## underdense amorphous InGaZnO4 of density 4.75 g/cm³, In atom (bonded to 5 O; 3.46 Å from the defect) at an O vacancy holding one H (charge +1; as H on metal; the missing O was bonded to 2 In and 1 Ga; nearest metals Ga at 1.8 Å, In at 2.3 Å, In at 2.7 Å, Zn at 3.2 Å and In at 3.5 Å)
r2SCAN meta-GGA results
remark: such values missed their lab check, which had only other elements; a learned potential made the glass
indium-115 quadrupolar coupling C_Q: -127 MHz
electric-field-gradient (EFG) asymmetry η: 0.69